First-principles data

1. Al_Si near the SiO2/Al0.25Ga0.75N polar-face interfaces, 3.8 Å into the amorphous SiO2 from interface 2, the N face, (000-1), of Al0.25Ga0.75N against SiO2, at a site bonded to 4 O, Fermi level at the VBM of Al0.25Ga0.75N, against fcc Al and Si: HISS (remark: one site in one model; a hybrid's energy for a metal is a doubtful reference; not checked against measurements) ΔHf (q = 0) 2.79 eV, ΔHf (q = -1) 3.42 eV
2. a-InGaZnO4 at a low density of 5.53 g/cm³, O atom (bonded to 2 In, 1 Ga and 1 Zn; 3.81 Å from the defect) at an O vacancy with one H 3.2 Å away (charge -1; as H on metal; the missing O was bonded to 3 In and 1 Ga; the metals nearest to the vacant site are Zn at 1.4 Å, In at 1.8 Å, In at 2.3 Å, Ga at 3.0 Å and Ga at 3.5 Å): r²SCAN (remark: such values missed their lab check; a learned potential made the glass; metals trap two of the electrons, and in HSE06 such forms are almost never as stable as charge +1; includes a lasting rearrangement of the glass) oxygen-17 quadrupolar coupling C_Q -1.87 MHz, η (EFG) 0.17
3. diamond (carbon), (V_{C}–Mg_{C}) defect complex, ground-state structure at each charge state q: HSE (remark: the spin is unsure) lowest principal value of the force dipole tensor at defect charge q = -1, Fermi level at the top of the valence band (positive when it dilates the crystal) 6.2 eV, median eigenvalue of Pij for q = -1 and EF = Ev (positive = lattice expansion) 17.8 eV, largest principal elastic dipole component, q = -1, Fermi level referenced to and set at the VBM (positive sign for lattice dilation) 30.4 eV
4. α-Al2O3 (R-3c), F on O's site next to F on O's site, charge +1, spin 1/2, about C2 symmetry, nucleus: O with 4 Al at 1.80 to 1.99 Å, 1.8 Å from the atom with the most spin, mean of 2 alike, the higher in isotropic coupling's size of 2 such: HSE (remark: this charge is never the stable one) ¹⁷O principal hyperfine coupling constant (smallest in magnitude) -11.5 MHz, principal component of A(¹⁷O) with the second-largest magnitude -11.5 MHz, largest-magnitude principal value of the ¹⁷O hyperfine tensor -14.8 MHz, core-polarisation term of the isotropic ¹⁷O HFCC 0.42 MHz
5. hydroxylated (101) surface of α-cristobalite SiO2, 4.9 OH nm⁻², all single silanols, reaction O-H* + BCl3 → O-BCl2* + HCl (first ligand exchange), 1.63 nm² supercell: transition-state theory on rev-vdW-DF2//r²SCAN+rVV10 (remark: r2SCAN+rVV10 missed its lab check on barriers; a lower path may exist; other bonds change too) log10(k/s⁻¹) from the adsorbed state at 300 °C 9.3, log10(k/s⁻¹) from the adsorbed state at 400 °C 9.7
6. NH2-decorated Si dangling bond with three Si back-bonds near the Si2N2O/Si(001) interface, 1.0 Å from interface 2 on the Si side: HISS (remark: one site in one model; the site was built around H, so may be tight; a lower structure may be missing; the passivant also bonds to other atoms; its depth differs with its charge; not checked against measurements) Eb (positive if bound) relative to an isolated NH2 radical at fixed charge 0 3.16 eV, Eb(NH2) relative to the isolated NH2 radical, Eb > 0 if bound, EF = EV of Si 3.07 eV, binding energy (positive if bound) relative to a free NH2 radical, Fermi level at mid-gap of Si 3.16 eV, Eb relative to an isolated NH2 radical (positive if bound), EF at the conduction-band minimum of Si 3.01 eV
7. sinoite (disilicon dinitride oxide), point defect B_{O}, chemical potentials referenced to the elemental phases: HSE (remark: not checked against measurements) formation energy at the VBM for charge state -3 23.82 eV
8. zinc-blende gallium arsenide, (V_{As}–C_{As}) defect complex, μ_tot(q = 0) = 0 μB, μ_tot(q = -1) = 1 μB, q = 0 in a metastable atomic configuration: HSE (remark: one charge is never the lowest (negative U); such barriers missed their lab check, and real ones can be far lower) electron capture barrier Eb (classical, CCD, initial charge state q = 0) 0.03 eV, Marcus barrier for electron capture in charge state 0 0.02 eV, Marcus barrier for valence-band hole capture by the -1 charge state 0.29 eV
9. monolayer h-BN, reaction ZnEt2 → ZnEt* + Et* (dissociative adsorption), 1.35 nm² cell: r²SCAN+rVV10 (remark: so low a frequency is only rough) lower bound on the magnitude of the unstable-mode frequency at the transition state 121 cm-1
10. ordered Hf0.5Zr0.5O2 (No. 7), (Sr_{Hf}–Sc_{Hf}) defect complex, polar orthorhombic phase, Hf and Zr in alternate (001) planes, charge 0, spin 1/2, about C1 symmetry, nucleus: O with 1 O at 2.08 Å, 2 Zr at 2.19 to 2.32 Å and 2 Hf at 2.20 to 2.25 Å, 2.08 Å from the atom with the most spin: DD-PBE0 on HSE06 geometries (remark: a lower, rearranged state exists) isotropic part of the ¹⁷O hyperfine tensor -69.3 MHz, A_dip(¹⁷O) (A∥ = A_iso + 2A_dip) -57.3 MHz, ¹⁷O quadrupolar coupling constant CQ -5.29 MHz, Voronoi atomic spin population ρ 0.347 electrons
11. amorphous mixed oxide of indium, gallium and zinc in the atomic proportions 3:2:1, In atom (bonded to 5 O; to 6 O without the defect; 3.79 Å from the defect) at an O vacancy holding one H (charge -1; as H on metal; the missing O was bonded to 4 In; nearest metals In at 1.9 Å, In at 2.1 Å, In at 2.4 Å, In at 2.9 Å and Ga at 3.5 Å): r²SCAN (remark: not checked against measurements; a learned potential made the glass; it may ionize in a larger cell; metals trap two of the electrons, and in HSE06 such forms are almost never as stable as charge +1; without the cell's charged background, about 0.2 eV higher per unit of positive charge; with the core hole its sign may differ) initial-state contribution to the In 1s binding energy shift from the average over In atoms in the defect-free film -0.15 eV, initial-state chemical shift of the In 1s XPS binding energy from the same atom's defect-free value 0.05 eV
12. clean (111) surface of iridium, band of the skeletal bend at CH bonded to two C and Co (mixed with the antisymmetric Co-C stretch of CH bonded to two C and Co; the lower in wavenumber of 2 such; 2 modes per cell) at the reacting site after the step CoCp(CO)2 → Co(C5H5)(CO)* + CO*, 1.0 nm² surface cell: r²SCAN+rVV10 (remark: such values missed their lab check in r2SCAN+rVV10; the product may have lower forms) harmonic vibrational frequency (intensity-weighted average) 585 cm-1, ν̃_harm with H replaced by ²H 515 cm-1
13. amorphous mixed oxide of indium, gallium and zinc in the atomic proportions 1:1:2, Zn atom (bonded to 4 O; 2.39 Å from the defect) at interstitial H (charge -1; as a hydroxyl; nearest metals Zn at 2.4 Å, Zn at 2.4 Å, Zn at 2.5 Å, Zn at 2.8 Å and In at 2.9 Å): LAK on r²SCAN geometries (remark: such values missed their lab check; a learned potential made the glass; it may ionize in a larger cell; metals trap two of the electrons, and in HSE06 such forms are almost never as stable as charge +1; includes a lasting rearrangement of the glass) zinc-67 quadrupolar coupling C_Q -21.1 MHz
14. substitutional H on an O site in amorphous indium niobium oxide (In/Nb = 5/1), H attached to In at a distance of 1.80 Å, q = +1, no O closer to H than the one at 2.87 Å: r²SCAN (remark: a learned potential made the glass; this method's wavenumbers just missed their lab check) highest hydrogen mode frequency, harmonic 1425 cm-1, QB(H) -0.43 e
15. single Ar atom inserted into amorphous WSi2, in one cell, at the most stable site, with nearby atoms W 2.51, Si 2.82, Si 2.87 Å away: r²SCAN (remark: a most stable site has a host atom moved to another place, and a lower one may have been missed; a learned potential made the glass) partial charge on argon from Bader analysis -0.14 e, approximate volume change per added Ar atom 29.9 Å³, max. displacement u_max of the host atoms (reached by Si) 1.95 angstrom
16. HBr/anatase-TiO2(001) (coverage 10.9 nm⁻², clean starting surface), 1.28 nm² supercell: r²SCAN+rVV10 (remark: a lower structure may exist; a rebuilt layer, which a real surface needn't reach; the starting surface has a lower form) pre-modification mean Bader charge, lifted surface Ti bonded to 3 added Br 2.29 e, ⟨q_Bader⟩ after modification, lifted surface Ti bonded to 3 added Br 1.99 e, mean intact Ti–O back-bond length prior to modification for a raised surface Ti atom that binds 3 added Br 1.936 angstrom, mean intact Ti–O back-bond length after modification for a raised surface Ti atom bound to 3 added Br 1.747 angstrom
17. B3 aluminum antimonide, point defect H_{Sb}, charge state 0, off-center H resembling a vacancy-interstitial pair, defect density 1e20 cm⁻³: PBEsol (partly with r²SCAN force constants) + T-matrix and Boltzmann transport (remark: the same calculation in r2SCAN missed its lab check; rough, as an atom is too loosely held to be harmonic) average phonon-defect scattering rate at 0.5 THz 9.2 ns⁻¹, average phonon-defect scattering rate at 1 THz 210 ns⁻¹, average phonon-defect scattering rate at 1.5 THz 100 ns⁻¹, average phonon-defect scattering rate at 2 THz 110 ns⁻¹, average phonon-defect scattering rate at 3 THz 180 ns⁻¹
18. adatom-reconstructed clean Si(111)-2×2, neutral S atom on Si's site, 1.54 nm² supercell: HSE06-D3(BJ)//r²SCAN+rVV10 (remark: r2SCAN+rVV10 missed its lab check; includes a rearrangement of the surface; its electronic state is in doubt; the dopant has lost some of that site's bonds) energy of segregation from the sixth atomic layer into an adatom's place, negative when favourable -1.89 eV
19. gaseous TaF4(NiPr2), name: (diisopropylamido)tetrafluorotantalum: PBE0-D3(BJ)//ωB97X-D3(BJ) (remark: not checked against measurements) vertical ionization potential 9.33 eV, vertical electron affinity 0.22 eV, electron affinity (adiabatic) 0.66 eV, vertical electron detachment energy of the anion 1.44 eV
20. SiH2CH3* on Ni/Si-terminated NiSi(111) precovered with 7.8 Ni*/nm², supercell area of 1.16 nm²: r²SCAN+rVV10//rev-vdW-DF2 (remark: the same calculation in rev-vdW-DF2 missed its lab check on clean surfaces; a bond is so stretched that an adsorbate may be little more than its pieces; an adsorbed state may be short-lived) E_f [CH4(g)/SiH4(g)/H2(g) reference] -1.76 eV, ΔE_ads relative to the clean surface (positive = weaker adsorption) -0.96 eV
21. amorphous In-Zn oxide (In:Zn = 1:3), O atom (bonded to 1 In and 3 Zn; 3.42 Å from the defect) at an O vacancy with one H 3.4 Å away (charge -1; as H on metal; the missing O was bonded to 4 Zn; the metals nearest to the vacant site are In at 1.8 Å, Zn at 1.9 Å, Zn at 1.9 Å, Zn at 2.7 Å and Zn at 3.1 Å): HSE06 on r²SCAN geometries (remark: such values missed their lab check; a learned potential made the glass; it may ionize in a larger cell; metals trap two of the electrons, and in HSE06 such forms are almost never as stable as charge +1) oxygen-17 quadrupolar coupling C_Q -1.94 MHz
22. amorphous InGaO_x (In/Ga = 1/5), Ga atom (bonded to 4 O; 3.36 Å from the defect) at an O vacancy (charge 0; the missing O was bonded to 3 Ga; nearest metals Ga at 1.4 Å, Ga at 1.8 Å, Ga at 2.2 Å, Ga at 3.4 Å and Ga at 3.4 Å): r²SCAN (remark: such values missed their lab check; a learned potential made the glass) ⁷¹Ga NMR quadrupolar coupling parameter C_Q 24.7 MHz, η (EFG) 0.36
23. HfO2 (hafnium oxide) (No. 14), cleavage along a (-111) plane decorated with H interstitials, baddeleyite-type, cell axes ordered a < b < c, β = 100°, H density 4.57 nm⁻² or 2 per primitive 2D cell, charge-neutral, split between atomic layers spaced 0.67 Å, O outermost on each side: r²SCAN (remark: on a k-mesh that may miss the band edges) theoretical Eg with the two halves rigidly pulled apart by 0.25 Å 4.40 eV, theoretical Eg with the two halves rigidly pulled apart by 0.39 Å 4.26 eV, theoretical Eg with the two halves rigidly pulled apart by 0.45 Å 4.21 eV, theoretical Eg with the two halves rigidly pulled apart by 0.65 Å 4.04 eV, theoretical Eg with the two halves rigidly pulled apart by 0.9 Å 3.88 eV, theoretical Eg with the two halves rigidly pulled apart by 1.4 Å 3.66 eV
24. Si3N4 on the polar faces of Al0.25Ga0.75N, Al atom (bonded to 3 N at 1.76 to 1.89 Å; 2.2 Å from the defect's centre; 1.0 Å into the Al0.25Ga0.75N from the interface at the N face (000-1) of Al0.25Ga0.75N) at an N vacancy (charge +3; 3.3 Å into the Al0.25Ga0.75N from the interface at the N face (000-1) of Al0.25Ga0.75N) in a stack: r²SCAN ΔSCF on HSE06 geometries (remark: atoms' shifts narrowly missed their lab check; one small model of the interface; the frozen core made Al's shifts 12% off in test molecules; not converged with the cell's size) Al 2p binding energy shift referenced to the average in the interior of defect-free Al0.25Ga0.75N 1.07 eV
25. 4H-silicon carbide, (Sc_{Si}–B_{Si}) defect complex, 4H polytype, charge -1, Cs symmetry, local vibrational mode: the 3rd highest of 4, in a phonon gap: r²SCAN (remark: its lab check passed, but had no case like this) harmonic wavenumber 695 cm-1, harmonic LVM frequency for ¹⁰B instead of ¹¹B at the defect B site 702 cm-1
26. IrAl (No. 221), niobium diffusion by exchange with a vacancy, substituting for Ir, as a complex with a vacant Ir site: r²SCAN (remark: this method missed its lab check; the ideal crystal is unstable in this method; an upper bound) activation energy for diffusion with a frozen-in vacancy concentration 5.04 eV
27. BiSbTe3 (No. 10), point defect Mo_{Sb}, atomically ordered alloy: r²SCAN+rVV10 net atomic charge of Mo from Bader analysis, defect charge state 0 0.92 e
28. gaseous Co(CF3)(CO)3, name: tricarbonyl(trifluoromethyl)cobalt: ωB97M-V//ωB97X-D3(BJ) (remark: not checked against measurements; the double hybrid and the other functionals disagree; a ground state's spin is unsure) vertical ionization potential 8.21 eV, electron affinity (adiabatic) 2.16 eV
29. vacancy-compensated Li-doped Pca2₁ HfO2, Li on 6.25% of cation sites and vacancies on 4.69% of O sites, zero external stress, single Hf30Li2O61 SQS cell, concerted ferroelectric switching by O migration across the cation layers via Pbcm: HSE06 on r²SCAN+rVV10 geometries (remark: not checked against measurements) ΔEsw (switching barrier) 194.7 meV per formula unit
30. adsorbate-free GaN(10-10), ordered monolayer of the amine C10H6F17N (R-NH2 → RNH2*, R = 1H,1H,2H,2H-perfluorodecyl), Γ = 3.04 molecules nm⁻², 1/cell: rev-vdW-DF2 (remark: this kind of calculation missed its lab check; protons moved, so the layer isn't quite the equation's product) adlayer thickness from the outermost atom of the uncoated surface to that of the adsorbates, disregarding hydrogen 12.3 angstrom
31. CoAl (cobalt aluminide) (No. 221), point defect P_{i}, p(P2) = 1 bar, compound formation neglected: r²SCAN (remark: not checked against measurements; run without spin, though r2SCAN would give the crystal moments; the small cell strains the interstitial, raising its energy) log10 of the equilibrium concentration of dissolved P in atoms per host atom at 100 °C -77.4, log10 of the equilibrium concentration of dissolved P in atoms per host atom at 400 °C -44.7, log10 of the equilibrium concentration of dissolved P in atoms per host atom at 800 °C -29.5
32. GaEt3 adsorbed on W(110), with half a layer of O in threefold hollows (2×1), coverage 0.88 per nm², intact: r²SCAN+rVV10 (remark: not checked against measurements) adsorbate binding energy Eb (more negative = stronger binding) -1.17 eV